Simulation summary

| Crystal | Symmetry | System | Theory | Remark | Conduction band minimum below the vacuum level [eV] | measured |
|---|---|---|---|---|---|---|
| AlGa$_2$P$_3$ | I$\bar{4}$m2 | (100) facet, film thickness 7.7 Å | HSE06@PBE | - | 3.96 | - |
| ordered Ge$_{0.5}$Si$_{0.5}$O$_2$ | P2/c | (001) facet, film thickness 4.7 Å | RPBE | - | 4.11 | - |
| Al$_3$PN$_2$ | Cmc2$_1$ | (110) facet, film thickness 10.1 Å | PBE0@PBE | - | 2.78 | - |
| 1T-HfS$_2$ | - | free-standing 2D crystal, 1-layer-thick film | rev-vdW-DF2 | - | 5.35 | - |
| polar orthorhombic ZrO$_2$ | - | (100) facet, film thickness 7.9 Å | DFT-r2SCAN | - | 3.57 | ZrO2 (phase not stated): electron affinity = 2.07 eV |
| AlN | Fm$\bar{3}$m | (110) facet, film thickness 21.5 Å | DFT-HSE06 | - | 2.99 | AlN (P63mc): electron affinity = 1.9 eV |
| Ca$_4$AsSbO | I4mm | (100) facet, film thickness 4.6 Å | DFT-PBE | - | 1.55 | - |
| HfSiC$_2$ | R3m | (11$\bar{2}$0) facet, film thickness 6.6 Å | PBE0@PBE | - | 2.28 | - |
| TiGeO4 | Cmmm | (010) surface, 6.4 Å film | DFT-PBEsol | - | 6.10 | - |
| diamond cubic Si | - | (111) facet, 9.5-Å-thick slab passivated with hydrogen | DFT-PBEsol | - | 3.56 | - |
| trigonal Te | - | (0001) facet, film thickness 6.0 Å | HSE06+D3(BJ) | - | 5.28 | Te (P3121): electron affinity = 4.6 eV |
| GaInAsSb | P3m1 | (11$\bar{2}$0) facet, film thickness 4.3 Å | AM05 | - | 3.54 | - |
| TiS$_2$ | P6$_3$/mmc | free-standing 2D crystal, number of layers: 3 | PBE+D3(BJ) | - | 6.16 | - |
| Ga$_2$LiNaTe$_4$ | I$\bar{4}$ | (100) facet, film thickness 10.1 Å | DFT-r2SCAN | - | 3.65 | - |
| HfO$_2$ | Pca2$_1$ | (100) facet, film thickness 7.8 Å | DFT-PBEsol | - | 3.10 | HfO2 (phase not stated): electron affinity = 2.7 eV |
| SnGeS$_2$Se$_2$ | C2/m | free-standing 2D crystal, 1-layer-thick film | r2SCAN+D3(BJ) | - | 5.58 | - |
| Hf$_3$S$_4$Se$_2$ | Cm | free-standing 2D crystal, number of layers: 2 | DFT-r2SCAN | doubtful | 5.07 | - |
| ordered HfS$_{0.5}$Se$_{1.5}$ | C2/m | free-standing 2D crystal, number of layers: 3 | HSE06@PBE | - | 4.77 | - |
| SrNaAs | P$\bar{6}$2m | (10$\bar{1}$0) facet, film thickness 6.7 Å | DFT-PBEsol | - | 2.66 | - |
| GaAlN2 | P3m1 | (11-20) surface, 7.9 Å film | DFT-PBE | - | 3.64 | - |
| HfNCl | R-3m | sheet, 2 layers | DFT-PBEsol | - | 4.32 | - |
| rutile SnO$_2$ | - | (110) facet, film thickness 13.5 Å | DFT-PBEsol | - | 6.65 | SnO2 (P42/mnm): electron affinity = 4.9 eV |
| Al$_2$BAs$_3$ | P3m1 | (11$\bar{2}$0) facet, film thickness 7.6 Å | DFT-PBE | - | 4.36 | - |
| 3R-MoSSe | - | free-standing 2D crystal, 1-layer-thick film | PBE+D3(BJ) | doubtful | 4.30 | - |
| Pb$_3$C$_2$Ge | P3m1 | (11$\bar{2}$0) facet, film thickness 4.0 Å | DFT-PBEsol | - | 4.15 | - |
| ordered Cd$_{0.8}$Zn$_{0.2}$Te | R3m | (11$\bar{2}$0) facet, film thickness 9.1 Å | DFT-PBEsol | - | 3.80 | - |
| GaBiO$_3$ | C2/m | (001) facet, film thickness 13.8 Å | HSE06@PBE | - | 2.91 | - |
| orthorhombic tridymite (SiO$_2$) | C222$_1$ | (110) facet, film thickness 4.4 Å | r2SCAN+D3(BJ) | - | 2.52 | SiO2 (amorphous): electron affinity = 0.9 eV (298 K) |
| tetragonal ZrOS | - | (101) facet, film thickness 9.3 Å | r2SCAN+D3(BJ)-ATM | - | 3.94 | - |
| Rb2PdC2 | P-3m1 | (11-20) surface, 5.3 Å film | revPBE | - | 0.75 | - |
| LaNaOSe | R3m | (11$\bar{2}$0) facet, film thickness 10.0 Å | DFT-PBE | - | 2.43 | - |
| LaLuO3 | P3m1 | (11-20) surface, 3.8 Å film | DFT-PBEsol | - | 1.63 | - |